Crystal, System, Theory, Length of the new Ge-F bond in the product [Å]
"H-terminated Ge(100)-(2×1), one H per dimer atom", "etch step (*Ge)2(*GeH)GeF + F(g) → (*Ge)2GeF2 + *GeH• (F• breaking the Ge-Ge dimer bond), periodic surface cell, 1.28 nm² in area", r²SCAN+rVV10, 1.75